Compound  Case  Theory  Remark  ε(+2/+1) − E_VBM, Si0.5Ge0.5 [eV]
regular Si–Si bond with 2 extra F near the interface of SiO2 on Si0.5Ge0.5(001) strained to the silicon lattice  1.6 Å into the Si0.5Ge0.5 from interface 1  TASK  one site in one model; one charge is only metastable; the same calculation in HSE06 missed its lab check  -0.74